Crystal; Space group; Theory; Formation energy per atom [eV per atom]
Sr2PtTiO6; P21/c; r2SCAN meta-GGA; -2.59
Ca2InPt3Zn4; P-4m2, No. 115; r2SCAN meta-GGA; -0.67
Ca2In9Y; P4/mmm, No. 123; r2SCAN meta-GGA; -0.45
CsF6PuRb2; P21/c, No. 14; r2SCAN meta-GGA; -3.40
Al5CrSc; P4/mmm, No. 123; r2SCAN meta-GGA; -0.26
C5H2Cl3N; P21/c, No. 14; r2SCAN+rVV10; -0.07
ordered MgHf0.5Ti0.5; R3m, No. 160; r2SCAN meta-GGA; 0.08
FeO6RaRu; P312, No. 149; r2SCAN+U; -1.64